{"compound": "NiCuZnAl", "space_group": "P4mm", "system": "neutral Cu-on-Zn antisite, 32-atom cell", "method": "r²SCAN", "mean radial shift ⟨Δr⟩ of the defect's first neighbours (negative if inward) [angstrom]": -0.012, "maximum host-atom displacement [angstrom]": 0.053}
{"compound": "BaMgSi", "space_group": "Pnma", "system": "neutral Mg vacancy, 24-atom cell", "method": "r²SCAN", "mean radial shift ⟨Δr⟩ of the defect's first neighbours (negative if inward) [angstrom]": 0.163, "maximum host-atom displacement [angstrom]": 0.344}
{"compound": "cubic Mg₂LaAg", "space_group": "F4̄3m", "system": "neutral Mg monovacancy (next to 4 Ag and 4 Mg), cell size N_atoms = 64", "method": "r²SCAN", "mean radial shift ⟨Δr⟩ of the defect's first neighbours (negative if inward) [angstrom]": -0.571, "maximum host-atom displacement [angstrom]": 1.115}
{"compound": "monoclinic Li₂CrCl₄", "space_group": "C2/c", "system": "neutral Li monovacancy (6-fold site), cell size N_atoms = 28", "method": "r²SCAN", "remark": "not the ground state", "mean radial shift ⟨Δr⟩ of the defect's first neighbours (negative if inward) [angstrom]": 0.058, "maximum host-atom displacement [angstrom]": 0.419}
{"compound": "Rb2PdCl3I", "space_group": "Amm2", "system": "neutral Cl vacancy (site 1 of 2), 28-atom cell", "method": "r²SCAN", "mean radial shift ⟨Δr⟩ of the defect's first neighbours (negative if inward) [angstrom]": 0.242, "maximum host-atom displacement [angstrom]": 0.354}
{"compound": "triclinic In₇P₆Sb", "space_group": "P1", "system": "neutral P monovacancy (site 6 of 6), cell size N_atoms = 28", "method": "r²SCAN", "mean radial shift ⟨Δr⟩ of the defect's first neighbours (negative if inward) [angstrom]": -0.169, "maximum host-atom displacement [angstrom]": 0.587}
{"compound": "tetragonal Ta₃W₂Fe", "space_group": "P4/mmm", "system": "neutral Fe monovacancy, cell size N_atoms = 24", "method": "r²SCAN", "mean radial shift ⟨Δr⟩ of the defect's first neighbours (negative if inward) [angstrom]": -0.037, "maximum host-atom displacement [angstrom]": 0.037}
{"compound": "Y2PdGa7", "space_group": "P4mm", "system": "neutral Y vacancy (next to 16 Ga), 30-atom cell", "method": "r²SCAN", "mean radial shift ⟨Δr⟩ of the defect's first neighbours (negative if inward) [angstrom]": -0.025, "maximum host-atom displacement [angstrom]": 0.076}
{"compound": "rhombohedral InSbGeTe₄", "space_group": "R3m", "system": "neutral Sb-on-Te antisite defect (next to 3 Ge and 3 Sb), cell size N_atoms = 28", "method": "r²SCAN+rVV10", "mean radial shift ⟨Δr⟩ of the defect's first neighbours (negative if inward) [angstrom]": -0.079, "maximum host-atom displacement [angstrom]": 0.123}
{"compound": "tetragonal Ag₆Cu", "space_group": "I4/mmm", "system": "neutral Cu-on-Ag antisite defect (site 3 of 3), cell size N_atoms = 35", "method": "r²SCAN", "mean radial shift ⟨Δr⟩ of the defect's first neighbours (negative if inward) [angstrom]": -0.064, "maximum host-atom displacement [angstrom]": 0.128}
{"compound": "tetragonal MgRhCo₂C", "space_group": "P4/mmm", "system": "neutral C-on-Co antisite defect, cell size N_atoms = 30", "method": "PBEsol", "mean radial shift ⟨Δr⟩ of the defect's first neighbours (negative if inward) [angstrom]": -0.582, "maximum host-atom displacement [angstrom]": 0.946}
{"compound": "triclinic TiNb₂As", "space_group": "P1", "system": "neutral Nb-on-As antisite defect, cell size N_atoms = 32", "method": "r²SCAN", "mean radial shift ⟨Δr⟩ of the defect's first neighbours (negative if inward) [angstrom]": 0.043, "maximum host-atom displacement [angstrom]": 0.220}
{"compound": "cubic Mn₂FeAl", "space_group": "F4̄3m", "system": "neutral Al-on-Mn antisite defect (next to 4 Fe and 4 Mn), cell size N_atoms = 32", "method": "r²SCAN", "mean radial shift ⟨Δr⟩ of the defect's first neighbours (negative if inward) [angstrom]": -0.019, "maximum host-atom displacement [angstrom]": 0.050}
{"compound": "monoclinic MgGaAlO₄", "space_group": "C2/m", "system": "neutral Ga monovacancy, cell size N_atoms = 42", "method": "r²SCAN", "mean radial shift ⟨Δr⟩ of the defect's first neighbours (negative if inward) [angstrom]": 0.118, "maximum host-atom displacement [angstrom]": 0.219}
{"compound": "tetragonal BeZnSn₂As₄", "space_group": "I4̄2m", "system": "neutral Sn monovacancy, cell size N_atoms = 32", "method": "r²SCAN", "mean radial shift ⟨Δr⟩ of the defect's first neighbours (negative if inward) [angstrom]": -0.136, "maximum host-atom displacement [angstrom]": 0.139}
{"compound": "Sc3ZrN4", "space_group": "Cmmm", "system": "neutral Sc vacancy (site 2 of 2), 32-atom cell", "method": "r²SCAN", "mean radial shift ⟨Δr⟩ of the defect's first neighbours (negative if inward) [angstrom]": 0.133, "maximum host-atom displacement [angstrom]": 0.153}